Computed values

[PBEsol] Bi₂PtSnO₆ (R-3): density of states within about 0.2 eV of the Fermi level = 0.278 states/eV per atom
[LDA] TaSSe, ultrathin sheet: density of states within about 0.2 eV of the Fermi level = 0.804 states/eV per atom, mean in-plane Young's modulus of the sheet = 102.7 N/m